Calculated properties

Calculations on the (100) surface of CaRuCoAs2 (space group I-4m2) (5.9 Å film) with MACE-MPA-0 (machine-learned potential) (remark: doubtful: the cell's symmetry or starting geometry may have kept it from a lower structure) yield a surface energy of 1.2 J/m2.